{"compound": "Ga4InP5", "space_group": "I-4m2, tetragonal", "method": "PBEsol", "static k value": 13.1}
{"compound": "Cu2AgPS4", "space_group": "Pmn21, orthorhombic", "system": "+1.6% (001) biaxial strain, out-of-plane dimension fixed", "method": "PBEsol", "remark": "doubtful", "static k value": 11.2}
{"compound": "MgBi2ZrO6", "space_group": "R-3", "method": "PBEsol", "static k value": 48.0}
{"compound": "spinel In2CdO4", "system": "biaxially strained by -1% in the (110) plane", "method": "PBEsol", "remark": "doubtful", "static k value": 11.1}
{"compound": "NaPbTeF", "space_group": "P4/nmm", "system": "at 6 GPa", "method": "PBEsol", "static k value": 32.6}
{"compound": "Al3PAs2", "space_group": "Cmc21, orthorhombic", "method": "PBEsol", "static k value": 11.3}
{"compound": "CsK2ScP2O8", "space_group": "P-3m1", "method": "PBEsol", "static k value": 10.5}
{"compound": "TiAg2BeSe4", "space_group": "I-4, tetragonal", "system": "under an applied pressure of 2 GPa", "method": "r2SCAN", "static k value": 11.9}